DFT results

## amorphous InGaZnO4 cooled from the melt at 3 K/ps, O atom (bonded to 1 In, 1 Ga and 1 Zn; 2.85 Å from the defect) at an O vacancy holding one H (charge +1; as H on metal; the missing O was bonded to 1 In, 1 Ga and 1 Zn; nearest metals In at 1.7 Å, Ga at 2.1 Å, Zn at 2.2 Å, Zn at 2.8 Å and Ga at 3.0 Å)
r²SCAN results
remark: such values missed their lab check; a learned potential made the glass
quadrupole coupling C_Q of ¹⁷O: 3.17 MHz
field-gradient asymmetry η: 0.56